Simulation summary

When BaNi4O8 (space group R-3m) is calculated with a learned potential, on slabs that it relaxed and DFT didn't, the mean surface energy γ of the equilibrium morphology (slabs relaxed by ML force field, not by DFT) is 0.88 J/m², the area fraction of the dominant facet family in the Wulff shape (MLIP-relaxed slabs, no DFT relaxation) is 58 %, the Wulff shape flatness (MLIP-relaxed slabs, no DFT relaxation) is 1.15, the Wulff shape elongation (MLIP-relaxed slabs, no DFT relaxation) is 1 and the ECS sphericity from MLFF-relaxed slabs without DFT relaxation is 0.90.
We ran a learned potential, on slabs that it relaxed and DFT didn't on O3-TiNaO2 and found that its mean surface energy γ of the equilibrium morphology (slabs relaxed by ML force field, not by DFT) is 0.95 J/m², its area fraction of the dominant facet family in the Wulff shape (MLIP-relaxed slabs, no DFT relaxation) is 85.5 %, its Wulff shape flatness (MLIP-relaxed slabs, no DFT relaxation) is 1.07, its Wulff shape elongation (MLIP-relaxed slabs, no DFT relaxation) is 1 and its ECS sphericity from MLFF-relaxed slabs without DFT relaxation is 0.85.
We ran a learned potential, on slabs that it relaxed and DFT didn't on BiLaSr2O6 (space group P21/c, no. 14) and found that its mean surface energy γ of the equilibrium morphology (slabs relaxed by ML force field, not by DFT) is 1.11 J/m², its area fraction of the dominant facet family in the Wulff shape (MLIP-relaxed slabs, no DFT relaxation) is 27 %, its Wulff shape flatness (MLIP-relaxed slabs, no DFT relaxation) is 1.04, its Wulff shape elongation (MLIP-relaxed slabs, no DFT relaxation) is 1.02 and its ECS sphericity from MLFF-relaxed slabs without DFT relaxation is 0.94.
We ran a learned potential, on slabs that it relaxed and DFT didn't on Pd2CeLiAs2 (space group P-3m1, no. 164) (face: (0 0 1)) and found that its mean surface energy γ of the equilibrium morphology (slabs relaxed by ML force field, not by DFT) is 1.09 J/m², its area fraction of the dominant facet family in the Wulff shape (MLIP-relaxed slabs, no DFT relaxation) is 39 %, its Wulff shape flatness (MLIP-relaxed slabs, no DFT relaxation) is 1.29, its Wulff shape elongation (MLIP-relaxed slabs, no DFT relaxation) is 1, its ECS sphericity from MLFF-relaxed slabs without DFT relaxation is 0.92 and its area fraction of {001} facets in the Wulff shape (MLIP-relaxed slabs, no DFT relaxation) is 7.7 %.
When Hf4N3 (space group R3m, no. 160) is calculated with a learned potential, on slabs that it relaxed and DFT didn't, the mean surface energy γ of the equilibrium morphology (slabs relaxed by ML force field, not by DFT) is 2.33 J/m², the area fraction of the dominant facet family in the Wulff shape (MLIP-relaxed slabs, no DFT relaxation) is 48 %, the Wulff shape flatness (MLIP-relaxed slabs, no DFT relaxation) is 1, the Wulff shape elongation (MLIP-relaxed slabs, no DFT relaxation) is 1.08 and the ECS sphericity from MLFF-relaxed slabs without DFT relaxation is 0.93.
We ran a learned potential, on slabs that it relaxed and DFT didn't on Zr3O (space group P6322, no. 182) and found that its mean surface energy γ of the equilibrium morphology (slabs relaxed by ML force field, not by DFT) is 2.088 J/m², its area fraction of the dominant facet family in the Wulff shape (MLIP-relaxed slabs, no DFT relaxation) is 56 %, its Wulff shape flatness (MLIP-relaxed slabs, no DFT relaxation) is 1, its Wulff shape elongation (MLIP-relaxed slabs, no DFT relaxation) is 1.05 and its ECS sphericity from MLFF-relaxed slabs without DFT relaxation is 0.96.
When BiMg2VO6 (space group Cmcm) (face: (0 1 0)) is calculated with a learned potential, on slabs that it relaxed and DFT didn't, the mean surface energy γ of the equilibrium morphology (slabs relaxed by ML force field, not by DFT) is 0.93 J/m², the area fraction of the dominant facet family in the Wulff shape (MLIP-relaxed slabs, no DFT relaxation) is 32 %, the Wulff shape flatness (MLIP-relaxed slabs, no DFT relaxation) is 1.074, the Wulff shape elongation (MLIP-relaxed slabs, no DFT relaxation) is 1.2, the ECS sphericity from MLFF-relaxed slabs without DFT relaxation is 0.94 and the area fraction of {010} facets in the Wulff shape (MLIP-relaxed slabs, no DFT relaxation) is 0.00 %.
We ran a learned potential, on slabs that it relaxed and DFT didn't on Os2HfSc (space group Fm-3m, no. 225) and found that its mean surface energy γ of the equilibrium morphology (slabs relaxed by ML force field, not by DFT) is 2.97 J/m², its area fraction of the dominant facet family in the Wulff shape (MLIP-relaxed slabs, no DFT relaxation) is 45.8 %, its Wulff shape flatness (MLIP-relaxed slabs, no DFT relaxation) is 1, its Wulff shape elongation (MLIP-relaxed slabs, no DFT relaxation) is 1 and its ECS sphericity from MLFF-relaxed slabs without DFT relaxation is 0.97.
We ran a learned potential, on slabs that it relaxed and DFT didn't on AgZn2O4B (space group P21/c, no. 14) and found that its mean surface energy γ of the equilibrium morphology (slabs relaxed by ML force field, not by DFT) is 0.725 J/m², its area fraction of the dominant facet family in the Wulff shape (MLIP-relaxed slabs, no DFT relaxation) is 46 %, its Wulff shape flatness (MLIP-relaxed slabs, no DFT relaxation) is 1.05, its Wulff shape elongation (MLIP-relaxed slabs, no DFT relaxation) is 1.01 and its ECS sphericity from MLFF-relaxed slabs without DFT relaxation is 0.87.
We ran a learned potential, on slabs that it relaxed and DFT didn't on SnLaO (space group P4/nmm, no. 129) (face: (0 0 1)) and found that its mean surface energy γ of the equilibrium morphology (slabs relaxed by ML force field, not by DFT) is 0.83 J/m², its area fraction of the dominant facet family in the Wulff shape (MLIP-relaxed slabs, no DFT relaxation) is 58 %, its Wulff shape flatness (MLIP-relaxed slabs, no DFT relaxation) is 1, its Wulff shape elongation (MLIP-relaxed slabs, no DFT relaxation) is 1.08, its ECS sphericity from MLFF-relaxed slabs without DFT relaxation is 0.93 and its area fraction of {001} facets in the Wulff shape (MLIP-relaxed slabs, no DFT relaxation) is 3.7 %.
We ran a learned potential, on slabs that it relaxed and DFT didn't on ordered Mg0.5Hg0.5SiP2 (space group I-4, no. 82) and found that its mean surface energy γ of the equilibrium morphology (slabs relaxed by ML force field, not by DFT) is 1.01 J/m², its area fraction of the dominant facet family in the Wulff shape (MLIP-relaxed slabs, no DFT relaxation) is 54 %, its Wulff shape flatness (MLIP-relaxed slabs, no DFT relaxation) is 1, its Wulff shape elongation (MLIP-relaxed slabs, no DFT relaxation) is 1.02 and its ECS sphericity from MLFF-relaxed slabs without DFT relaxation is 0.929.
We ran a learned potential, on slabs that it relaxed and DFT didn't on Mo2VO6 (space group P42/mnm, no. 136) and found that its mean surface energy γ of the equilibrium morphology (slabs relaxed by ML force field, not by DFT) is 1.33 J/m², its area fraction of the dominant facet family in the Wulff shape (MLIP-relaxed slabs, no DFT relaxation) is 42 %, its Wulff shape flatness (MLIP-relaxed slabs, no DFT relaxation) is 1, its Wulff shape elongation (MLIP-relaxed slabs, no DFT relaxation) is 1.29 and its ECS sphericity from MLFF-relaxed slabs without DFT relaxation is 0.92.
We ran a learned potential, on slabs that it relaxed and DFT didn't on ordered Hf0.5Ti1.5Sb (space group I4mm, no. 107) and found that its mean surface energy γ of the equilibrium morphology (slabs relaxed by ML force field, not by DFT) is 1.61 J/m², its area fraction of the dominant facet family in the Wulff shape (MLIP-relaxed slabs, no DFT relaxation) is 47 %, its Wulff shape flatness (MLIP-relaxed slabs, no DFT relaxation) is 1.073, its Wulff shape elongation (MLIP-relaxed slabs, no DFT relaxation) is 1 and its ECS sphericity from MLFF-relaxed slabs without DFT relaxation is 0.93.
When Sc3Al2B2 (space group Cmmm) is calculated with a learned potential, on slabs that it relaxed and DFT didn't, the mean surface energy γ of the equilibrium morphology (slabs relaxed by ML force field, not by DFT) is 1.99 J/m², the area fraction of the dominant facet family in the Wulff shape (MLIP-relaxed slabs, no DFT relaxation) is 21 %, the Wulff shape flatness (MLIP-relaxed slabs, no DFT relaxation) is 1.181, the Wulff shape elongation (MLIP-relaxed slabs, no DFT relaxation) is 1.01 and the ECS sphericity from MLFF-relaxed slabs without DFT relaxation is 0.97.
We ran a learned potential, on slabs that it relaxed and DFT didn't on Mn3Sr4O10 (space group Cmce, no. 64) and found that its mean surface energy γ of the equilibrium morphology (slabs relaxed by ML force field, not by DFT) is 1.10 J/m², its area fraction of the dominant facet family in the Wulff shape (MLIP-relaxed slabs, no DFT relaxation) is 28 %, its Wulff shape flatness (MLIP-relaxed slabs, no DFT relaxation) is 1.012, its Wulff shape elongation (MLIP-relaxed slabs, no DFT relaxation) is 1.02 and its ECS sphericity from MLFF-relaxed slabs without DFT relaxation is 0.92.
When Ti3GeN2 (space group P63/mmc, no. 194) is calculated with a learned potential, on slabs that it relaxed and DFT didn't, the mean surface energy γ of the equilibrium morphology (slabs relaxed by ML force field, not by DFT) is 2.18 J/m², the area fraction of the dominant facet family in the Wulff shape (MLIP-relaxed slabs, no DFT relaxation) is 34 %, the Wulff shape flatness (MLIP-relaxed slabs, no DFT relaxation) is 1, the Wulff shape elongation (MLIP-relaxed slabs, no DFT relaxation) is 1.34 and the ECS sphericity from MLFF-relaxed slabs without DFT relaxation is 0.94.
We ran a learned potential, on slabs that it relaxed and DFT didn't on ScHfRu2 (space group Fm-3m) and found that its mean surface energy γ of the equilibrium morphology (slabs relaxed by ML force field, not by DFT) is 2.77 J/m², its area fraction of the dominant facet family in the Wulff shape (MLIP-relaxed slabs, no DFT relaxation) is 51.7 %, its Wulff shape flatness (MLIP-relaxed slabs, no DFT relaxation) is 1, its Wulff shape elongation (MLIP-relaxed slabs, no DFT relaxation) is 1 and its ECS sphericity from MLFF-relaxed slabs without DFT relaxation is 0.97.
We ran a learned potential, on slabs that it relaxed and DFT didn't on Mg3Ba2F10 (space group C2/m, no. 12) and found that its mean surface energy γ of the equilibrium morphology (slabs relaxed by ML force field, not by DFT) is 0.76 J/m², its area fraction of the dominant facet family in the Wulff shape (MLIP-relaxed slabs, no DFT relaxation) is 19 %, its Wulff shape flatness (MLIP-relaxed slabs, no DFT relaxation) is 1.13, its Wulff shape elongation (MLIP-relaxed slabs, no DFT relaxation) is 1.074 and its ECS sphericity from MLFF-relaxed slabs without DFT relaxation is 0.96.
When Os4Na3O12 (space group Im-3, no. 204) is calculated with a learned potential, on slabs that it relaxed and DFT didn't, the mean surface energy γ of the equilibrium morphology (slabs relaxed by ML force field, not by DFT) is 1.23 J/m², the area fraction of the dominant facet family in the Wulff shape (MLIP-relaxed slabs, no DFT relaxation) is 48 %, the Wulff shape flatness (MLIP-relaxed slabs, no DFT relaxation) is 1, the Wulff shape elongation (MLIP-relaxed slabs, no DFT relaxation) is 1 and the ECS sphericity from MLFF-relaxed slabs without DFT relaxation is 0.97.
When Ti2MnMgO6 (space group R3, no. 146) is calculated with a learned potential, on slabs that it relaxed and DFT didn't, the mean surface energy γ of the equilibrium morphology (slabs relaxed by ML force field, not by DFT) is 1.34 J/m², the area fraction of the dominant facet family in the Wulff shape (MLIP-relaxed slabs, no DFT relaxation) is 37 %, the Wulff shape flatness (MLIP-relaxed slabs, no DFT relaxation) is 1.33, the Wulff shape elongation (MLIP-relaxed slabs, no DFT relaxation) is 1 and the ECS sphericity from MLFF-relaxed slabs without DFT relaxation is 0.94.
We ran a learned potential, on slabs that it relaxed and DFT didn't on Y10Sb3Te3 (space group P-62m) (face: (0 0 1)) and found that its mean surface energy γ of the equilibrium morphology (slabs relaxed by ML force field, not by DFT) is 1.05 J/m², its area fraction of the dominant facet family in the Wulff shape (MLIP-relaxed slabs, no DFT relaxation) is 39 %, its Wulff shape flatness (MLIP-relaxed slabs, no DFT relaxation) is 1.01, its Wulff shape elongation (MLIP-relaxed slabs, no DFT relaxation) is 1, its ECS sphericity from MLFF-relaxed slabs without DFT relaxation is 0.96 and its area fraction of {001} facets in the Wulff shape (MLIP-relaxed slabs, no DFT relaxation) is 4.1 %.
We ran a learned potential, on slabs that it relaxed and DFT didn't on lutetium orthoaluminate perovskite and found that its mean surface energy γ of the equilibrium morphology (slabs relaxed by ML force field, not by DFT) is 1.93 J/m², its area fraction of the dominant facet family in the Wulff shape (MLIP-relaxed slabs, no DFT relaxation) is 52 %, its Wulff shape flatness (MLIP-relaxed slabs, no DFT relaxation) is 1.04, its Wulff shape elongation (MLIP-relaxed slabs, no DFT relaxation) is 1.04 and its ECS sphericity from MLFF-relaxed slabs without DFT relaxation is 0.938.
We ran a learned potential, on slabs that it relaxed and DFT didn't on ZnSrOSe (space group P63mc, no. 186) and found that its mean surface energy γ of the equilibrium morphology (slabs relaxed by ML force field, not by DFT) is 0.73 J/m², its area fraction of the dominant facet family in the Wulff shape (MLIP-relaxed slabs, no DFT relaxation) is 63 %, its Wulff shape flatness (MLIP-relaxed slabs, no DFT relaxation) is 1, its Wulff shape elongation (MLIP-relaxed slabs, no DFT relaxation) is 1.64 and its ECS sphericity from MLFF-relaxed slabs without DFT relaxation is 0.90.
When Hf3Fe2Si3 (space group Cmcm) is calculated with a learned potential, on slabs that it relaxed and DFT didn't, the mean surface energy γ of the equilibrium morphology (slabs relaxed by ML force field, not by DFT) is 2.44 J/m², the area fraction of the dominant facet family in the Wulff shape (MLIP-relaxed slabs, no DFT relaxation) is 21 %, the Wulff shape flatness (MLIP-relaxed slabs, no DFT relaxation) is 1.168, the Wulff shape elongation (MLIP-relaxed slabs, no DFT relaxation) is 1.01 and the ECS sphericity from MLFF-relaxed slabs without DFT relaxation is 0.96.
When Ti3Nb2Ge3 (space group P63/mcm) is calculated with a learned potential, on slabs that it relaxed and DFT didn't, the mean surface energy γ of the equilibrium morphology (slabs relaxed by ML force field, not by DFT) is 2.27 J/m², the area fraction of the dominant facet family in the Wulff shape (MLIP-relaxed slabs, no DFT relaxation) is 31 %, the Wulff shape flatness (MLIP-relaxed slabs, no DFT relaxation) is 1.16, the Wulff shape elongation (MLIP-relaxed slabs, no DFT relaxation) is 1 and the ECS sphericity from MLFF-relaxed slabs without DFT relaxation is 0.97.
We ran a learned potential, on slabs that it relaxed and DFT didn't on NiAs2O6 (space group P-31m, no. 162) and found that its mean surface energy γ of the equilibrium morphology (slabs relaxed by ML force field, not by DFT) is 1.246 J/m², its area fraction of the dominant facet family in the Wulff shape (MLIP-relaxed slabs, no DFT relaxation) is 40 %, its Wulff shape flatness (MLIP-relaxed slabs, no DFT relaxation) is 1.6, its Wulff shape elongation (MLIP-relaxed slabs, no DFT relaxation) is 1 and its ECS sphericity from MLFF-relaxed slabs without DFT relaxation is 0.92.
When Ir4MgSc3 (space group Im-3m, no. 229) (face: (1 1 0)) is calculated with a learned potential, on slabs that it relaxed and DFT didn't, the mean surface energy γ of the equilibrium morphology (slabs relaxed by ML force field, not by DFT) is 2.58 J/m², the area fraction of the dominant facet family in the Wulff shape (MLIP-relaxed slabs, no DFT relaxation) is 55 %, the Wulff shape flatness (MLIP-relaxed slabs, no DFT relaxation) is 1, the Wulff shape elongation (MLIP-relaxed slabs, no DFT relaxation) is 1, the ECS sphericity from MLFF-relaxed slabs without DFT relaxation is 0.97 and the area fraction of {110} facets in the Wulff shape (MLIP-relaxed slabs, no DFT relaxation) is 55 %.
We ran a learned potential, on slabs that it relaxed and DFT didn't on crednerite MnCuO2 and found that its mean surface energy γ of the equilibrium morphology (slabs relaxed by ML force field, not by DFT) is 0.83 J/m², its area fraction of the dominant facet family in the Wulff shape (MLIP-relaxed slabs, no DFT relaxation) is 46 %, its Wulff shape flatness (MLIP-relaxed slabs, no DFT relaxation) is 1.72, its Wulff shape elongation (MLIP-relaxed slabs, no DFT relaxation) is 1.489 and its ECS sphericity from MLFF-relaxed slabs without DFT relaxation is 0.79.
When Hf2Ga2Al (space group Fdd2) is calculated with a learned potential, on slabs that it relaxed and DFT didn't, the mean surface energy γ of the equilibrium morphology (slabs relaxed by ML force field, not by DFT) is 1.988 J/m², the area fraction of the dominant facet family in the Wulff shape (MLIP-relaxed slabs, no DFT relaxation) is 20 %, the Wulff shape flatness (MLIP-relaxed slabs, no DFT relaxation) is 1.01, the Wulff shape elongation (MLIP-relaxed slabs, no DFT relaxation) is 1.07 and the ECS sphericity from MLFF-relaxed slabs without DFT relaxation is 0.98.
We ran a learned potential, on slabs that it relaxed and DFT didn't on Sc3AsS (space group Pnma, no. 62) and found that its mean surface energy γ of the equilibrium morphology (slabs relaxed by ML force field, not by DFT) is 1.27 J/m², its area fraction of the dominant facet family in the Wulff shape (MLIP-relaxed slabs, no DFT relaxation) is 16 %, its Wulff shape flatness (MLIP-relaxed slabs, no DFT relaxation) is 1.12, its Wulff shape elongation (MLIP-relaxed slabs, no DFT relaxation) is 1.13 and its ECS sphericity from MLFF-relaxed slabs without DFT relaxation is 0.96.
When ZnNaRbP2O7 (space group P21/c, no. 14) is calculated with a learned potential, on slabs that it relaxed and DFT didn't, the mean surface energy γ of the equilibrium morphology (slabs relaxed by ML force field, not by DFT) is 0.617 J/m², the area fraction of the dominant facet family in the Wulff shape (MLIP-relaxed slabs, no DFT relaxation) is 40 %, the Wulff shape flatness (MLIP-relaxed slabs, no DFT relaxation) is 1.23, the Wulff shape elongation (MLIP-relaxed slabs, no DFT relaxation) is 1.25 and the ECS sphericity from MLFF-relaxed slabs without DFT relaxation is 0.88.
When NiRhAs6 (space group C2/m) is calculated with a learned potential, on slabs that it relaxed and DFT didn't, the mean surface energy γ of the equilibrium morphology (slabs relaxed by ML force field, not by DFT) is 1.22 J/m², the area fraction of the dominant facet family in the Wulff shape (MLIP-relaxed slabs, no DFT relaxation) is 14 %, the Wulff shape flatness (MLIP-relaxed slabs, no DFT relaxation) is 1.01, the Wulff shape elongation (MLIP-relaxed slabs, no DFT relaxation) is 1.01 and the ECS sphericity from MLFF-relaxed slabs without DFT relaxation is 0.96.